DFT results

r2SCAN+U predicts that CuAuF6 (space group P21/c) has a net magnetic moment of 0.00 μB per atom.
DFT (r2SCAN) predicts that GaMgYS4 (space group No. 74) has an electron mass (along b) of 0.22 m_e, an electron mass (along c) of 0.25 m_e and an electron mass (along a) of 0.27 m_e.
DFT (r2SCAN) predicts that BaPdPtSn2 (space group I-4m2) has a reflectance (450 nm) of 39 %, a reflectance (550 nm) of 35 %, a reflectance (633 nm) of 53 % and a reflectance (650 nm) of 55 %.
DFT (r2SCAN) predicts that the 99Ru Mössbauer spectrum of SrRu4As12 (space group Im-3) has an isomer shift against Ru metal (Ru) of -0.39 mm/s, a quadrupole coupling (Ru) of 0.54 mm/s, a field gradient Vzz (Ru) of 6.99 ×10²¹ V/m² and a field gradient's asymmetry (Ru) of 0.00.
DFT (r2SCAN) predicts that Pt2Mg (space group No. 63) has a states at Fermi level with spin-orbit coupling of 0.46 per eV per atom and a cohesive energy with spin-orbit coupling of 4.64 eV/atom.
r2SCAN+rVV10 predicts that InAgLa2Se5 (space group No. 36) has a formation energy of -1.51 eV per atom.
DFT (r2SCAN) gives Al2Ga3Sc (space group No. 65) a resistivity times mean free path along worst axis of 16.0 ×10⁻¹⁶ Ω m².
DFT (r2SCAN) predicts that Pd3IrBa8 (space group No. 21) has an electrons outside the atoms per formula unit of 0.29.
hybrid DFT (HSE06) gives OsGdNa2O6 (space group No. 12) a theoretical band gap of 0.64 eV.
DFT (r2SCAN) gives Al2Sc3Ge4 (space group No. 12) a unscreened plasma energy of free electrons of 2.78 eV, a least unscreened plasma energy over polarisations of 2.32 eV, a lowest plasmon of 16.03 eV, a sunlight absorbed by an opaque piece of 46 %, a daylight through a 10 nm film of 19 % and a width of hyperbolic range of 0.00 eV.
r2SCAN+rVV10 gives the Mössbauer signal from 151Eu nuclei in Eu2PI (space group No. 166) an isomer shift against EuF3 (Eu) of -10.1 mm/s, a quadrupole coupling (Eu) of 6.60 mm/s, a field gradient Vzz (Eu) of 5.25 ×10²¹ V/m² and a field gradient's asymmetry (Eu) of 0.00.
hybrid DFT (HSE06) predicts that UTl5Te4 (space group No. 12) has a theoretical band gap of 0.00 eV.
r2SCAN+rVV10 predicts that beta-mercury peroxide has a mean Bader basin volume (Hg) of 20.1 Å³ and a mean Bader basin volume (O) of 11.7 Å³.
r2SCAN+U gives NiLi2Na2TeO6 (space group No. 5) a net magnetic moment of 0.00 μB per atom.
DFT (r2SCAN) gives Ca3AlN3 (space group P21/c) a hole mass (at 41° from the normal to the bc plane) of 3.9 m_e, a hole mass (at 41° from c) of 5.1 m_e and a hole mass (along b) of 7.4 m_e.
DFT (r2SCAN) gives HgNa2RbF8 (space group No. 2) a theoretical least direct gap of 1.34 eV and a theoretical band gap with spin-orbit coupling of 1.28 eV.